DFT results

Task: estimate the r²SCAN+rVV10 result for the reaction Si-Si + HCl → Si-Cl + H-Si of one molecule with one Si-Si bond in SiN:H (Si-rich, amorphous, H content 13 at.%, model Si₅₂N₅₆H₁₆) (one selected 2.43 Å bond with a low TS, the attacked Si bonded to 3 N and 1 Si, the leaving Si bonded to 1 H, 2 N and 1 Si at 106°, 110° and 117° to the bond) (remark: the glass is a bond-switching model).
Answer: zero-point correction to the energy of the molecule beside the bond before it reacts (relative to the free gas and the empty glass) 0.06 eV